DFT results

According to PET-OMAD-S (machine-learned potential), Pb5 S2 Sn1 Te4 (Pm, no. 6) (-3.6% equibiaxial strain in (100)) has a minimum optical phonon frequency ω_min at the Γ point (imaginary modes negative) of 25.22 cm⁻¹.
According to AK13, Al1 In2 P1 Sb2 (P3m1, no. 156) has a directionally averaged hole effective mass (harmonic mean) of 0.164 m₀.
According to vdW-DF-cx, S2 Ta3 (I4/mmm, no. 139) (remark: without LO-TO splitting) has a top zone-centre optical mode of 297 cm⁻¹.
At the SevenNet-0 (machine-learned potential) level, Cu1 La2 Li1 O2 S2 (P-4m2, no. 115) shows a volume per atom of 17.3 Å³/atom.